Calculated properties

Within PBEsol+D3(BJ), Sb substituting for Bi in SrBiNO5 (space group P1) (1 in 4) (remark: doubtful: it includes the strain energy of another functional's geometry) is found to have a substitutional energy of -0.29 eV.
A germanium atom occupying an aluminum lattice site (site 3 of 5) in InAl5N4P2 (space group Cm, No. 8) (1 in every 15 substituted) was studied in GGA-PBEsol (remark: doubtful), where its substitutional energy equals 2.02 eV.
A sodium atom occupying a barium lattice site in Ruddlesden-Popper barium orthostannate (space group I4/mmm, No. 139) (1 in every 10 substituted) was studied in MACE-MPA-0 (machine-learned potential), where its substitutional energy equals 3.30 eV.
A magnesium atom occupying a zinc lattice site in zirconium zinc selenide Zr3Zn4Se (space group I4/mcm, No. 140) (1 in every 16 substituted) was studied in r²SCAN, where its substitutional energy equals 0.81 eV.
Within r2SCAN+SOC, Sn substituting for Al (next to 12 Ag) in Ag7Al3 (space group P-1) (1 in 9) (remark: doubtful: it includes the strain energy of another functional's geometry) is found to have a substitutional energy of 0.45 eV.
An antimony atom occupying a tellurium lattice site (site 1 of 2) in Zr3SSe3Te2 (space group P3m1, No. 156) (1 in every 8 substituted) was studied in MACE-MPA-0 (machine-learned potential) (remark: doubtful: it includes the strain energy of another functional's geometry), where its substitutional energy equals 1.21 eV.
Cu substituting for Ir in IrSb (space group P63/mmc) (1 in 24) was studied in PET-OMat-S (machine-learned potential), where its substitutional energy equals 0.10 eV.
Within PET-OMAD-S (machine-learned potential), In substituting for Pd in BaPdGa6 (space group P4/mmm) (1 in 4) is found to have a substitutional energy of 1.69 eV.
Within HSE, a lead atom occupying a cobalt lattice site in cubic Laves phase TiCo2 (1 in every 16 substituted) (remark: doubtful: the cells may be in different spin or electronic states, so their differences needn't come from the stated change) is found to have a substitutional energy of -10.67 eV.
An antimony atom occupying a selenium lattice site (site 6 of 7) in Hf4Se7Te (space group P3m1, No. 156) (1 in every 21 substituted) was studied in MACE-MPA-0 (machine-learned potential) (remark: doubtful: it includes the strain energy of another functional's geometry), where its substitutional energy equals 2.43 eV.
Pt substituting for Pd in PdAu7 (space group Fm-3m) (1 in 4) was studied in HSE, where its substitutional energy equals 0.47 eV.
A gallium atom occupying a germanium lattice site (site 2 of 2) in Ge2ZrTiO6 (space group R3m, No. 160) (1 in every 6 substituted) was studied in HSE, where its substitutional energy equals 0.56 eV.
A zirconium atom occupying an yttrium lattice site in YHOS (space group P2_1/m, No. 11) (1 in every 8 substituted) was studied in HSE (remark: doubtful: it includes the strain energy of another functional's geometry), where its substitutional energy equals 2.38 eV.
Li substituting for Ag (12-fold site) in Sr2Pt5Ag5 (space group Pmmm) (1 in 10) was studied in LDA (remark: doubtful: it includes the strain energy of another functional's geometry), where its substitutional energy equals -0.72 eV.
An yttrium atom occupying a zirconium lattice site in Zr4PtGa intermetallic (space group I422, No. 97) (1 in every 16 substituted) was studied in MACE-MPA-0 (machine-learned potential), where its substitutional energy equals 0.38 eV.
Within mBEEF, Ta substituting for Mo (site 2 of 3) in WMo3S2Se6 (space group Pm) (1 in 6) (remark: doubtful: it includes the strain energy of another functional's geometry) is found to have a substitutional energy of -0.13 eV.
Within LDA, a gold atom occupying a silicon lattice site in C40 tungsten disilicide (1 in every 18 substituted) (remark: doubtful: it includes the strain energy of another functional's geometry) is found to have a substitutional energy of 1.33 eV.
Within HSE, Ge substituting for O (site 3 of 3) in CaV2O6 (space group C2/m) (1 in 18) is found to have a substitutional energy of 3.13 eV.
A strontium atom occupying a barium lattice site (6-fold site) in barium magnesium arsenide Ba3Mg2As4 (space group C2/m, No. 12) (1 in every 12 substituted) was studied in GGA-PBEsol, where its substitutional energy equals 0.01 eV.
Within r²SCAN, a lead atom occupying a tin lattice site in HfRh6Sn intermetallic (space group P4/mmm, No. 123) (1 in every 4 substituted) is found to have a substitutional energy of 1.11 eV.
Within MACE-MPA-0 (machine-learned potential), a zirconium atom occupying a hafnium lattice site in ScHfPt4Al2 intermetallic (space group P-6m2, No. 187) (1 in every 4 substituted) is found to have a substitutional energy of -0.01 eV.
Ag substituting for Ir (site 2 of 3) in W2Ir5Pt (space group Amm2) (1 in 20) was studied in LDA (remark: doubtful: it includes the strain energy of another functional's geometry), where its substitutional energy equals 1.87 eV.
A rhodium atom occupying a copper lattice site in stannite-type Cu2ZnSiTe4 (1 in every 10 substituted) was studied in MACE-MPA-0 (machine-learned potential), where its substitutional energy equals 0.59 eV.
An indium atom occupying a tin lattice site in tin germanide SnGe3 (space group I-42d, No. 122) (1 in every 8 substituted) was studied in r²SCAN, where its substitutional energy equals 0.27 eV.